At the HSE06-D3(BJ)//r2SCAN+rVV10 level, a neutral Ga atom on Si's site in Br-passivated Si(001)-(2×1) (surface supercell of 2.36 nm²) (remark: r2SCAN+rVV10 missed its lab check; its electronic state is in doubt) shows a layer-9-to-top-layer segregation energy, negative values favour segregation of -0.24 eV, a segregation energy from layer 9 to layer 2, negative if favorable of -0.01 eV, a ΔE_seg (L9 → L3, trough site between dimer rows), <0 favourable of -0.13 eV, a segregation energy from layer 9 to layer 3 (beneath a dimer row), negative if favorable of 0.15 eV, an E(layer 4, between dimer rows) − E(layer 9) of -0.09 eV and a layer-9-to-layer-4 segregation energy, beneath-dimer-row position, negative values favour segregation of 0.09 eV.